DFT results

Compound & Symmetry & Method & Result \\
\hline
Na2MgF4 & Pbam & r2SCAN shifted to the HSE06 gap & refractive index at 589 nm (along a) 1.34; refractive index at 589 nm (along b) 1.34; refractive index at 589 nm (along c) 1.35 \\
PbPdSi(P2O7)2 & P21/m & r2SCAN shifted to the HSE06 gap & refractive index at 589 nm (at 11° from c) 1.72; refractive index at 589 nm (along b) 1.81; refractive index at 589 nm (at 23° from a) 1.81 \\
monoclinic C$_{8}$H$_{5}$MnO$_{3}$ & P2$_{1}$/c, #14 & r2SCAN+rVV10 shifted to the HSE06 gap & refractive index at 589 nm (at 46° from c) 1.84; refractive index at 589 nm (at 17° from a) 1.87; refractive index at 589 nm (along b) 1.89 \\
monoclinic C$_{20}$H$_{14}$F$_{2}$N$_{2}$ & P2$_{1}$/c, #14 & r2SCAN+rVV10 shifted to the HSE06 gap & refractive index at 589 nm (at 3° from a) 1.61; refractive index at 589 nm (along b) 1.90; refractive index at 589 nm (nearly perpendicular to the ab plane) 3.26 \\
monoclinic C$_{8}$H$_{14}$N$_{2}$O$_{9}$Sr & C2/c, #15 & r2SCAN+rVV10 shifted to the HSE06 gap & refractive index at 589 nm (at 41° from c) 1.56; refractive index at 589 nm (along b) 1.65; refractive index at 589 nm (at 30° from a) 1.67 \\
monoclinic Pu$_{3}$PdCs$_{2}$O$_{12}$ & C2/m, #12 & r2SCAN shifted to the HSE06 gap & refractive index at 589 nm (at 11° from a) 2.47; refractive index at 589 nm (along b) 2.63; refractive index at 589 nm (at 20° from c) 2.76 \\
tetragonal EuBaH$_{2}$I$_{2}$ & P4mm, #99 & r2SCAN+rVV10 shifted to the HSE06 gap & refractive index at 589 nm (across c) 2.09; refractive index at 589 nm (along c) 2.10 \\
triclinic BiNaGe$_{2}$Cl$_{8}$ & P$\bar{1}$, #2 & r2SCAN shifted to the HSE06 gap + spin-orbit coupling & refractive index at 589 nm (at 46° from c) 2.14; refractive index at 589 nm (at 45° from c) 2.28; refractive index at 589 nm (at 37° from b) 2.31 \\
triclinic PuBr$_{3}$F & P1, #1 & r2SCAN+rVV10 shifted to the HSE06 gap & refractive index at 589 nm (at 9° from c) 2.03; refractive index at 589 nm (at 15° from b) 2.12; refractive index at 589 nm (nearly perpendicular to the bc plane) 2.24 \\
monoclinic ZnNaAsSe$_{3}$ & P2$_{1}$/m, #11 & r2SCAN+rVV10 shifted to the HSE06 gap & refractive index at 589 nm (along c) 2.96; refractive index at 589 nm (perpendicular to the bc plane) 3.89; refractive index at 589 nm (along b) 4.52 \\
Rb₂MoCl₂F₄ & C2/m & r2SCAN+U shifted to the HSE06 gap & refractive index at 589 nm (at 25° from c) 1.62; refractive index at 589 nm (along b) 1.63; refractive index at 589 nm (at 21° from a) 1.74 \\
trigonal PuYKCl$_{6}$ & P$\bar{3}$1c, #163 & r2SCAN+rVV10 shifted to the HSE06 gap & refractive index at 589 nm (across c) 1.53; refractive index at 589 nm (along c) 1.68 \\
BaGa2As2O7 & R32 & r2SCAN shifted to the HSE06 gap & refractive index at 589 nm (across c) 1.79; refractive index at 589 nm (along c) 1.73 \\
Rb2AgPu3O12 & R-3m & r2SCAN shifted to the HSE06 gap & refractive index at 589 nm (across c) 2.66; refractive index at 589 nm (along c) 2.38 \\
monoclinic LaSeO$_{3}$F & P2$_{1}$/c, #14 & r2SCAN shifted to the HSE06 gap & refractive index at 589 nm (at 27° from c) 1.76; refractive index at 589 nm (along b) 1.86; refractive index at 589 nm (at 15° from a) 1.93 \\
orthorhombic La(CO$_{3}$)(OH) & P2$_{1}$2$_{1}$2$_{1}$, #19 & r2SCAN shifted to the HSE06 gap & refractive index at 589 nm (along a) 1.77; refractive index at 589 nm (along b) 1.71; refractive index at 589 nm (along c) 1.75 \\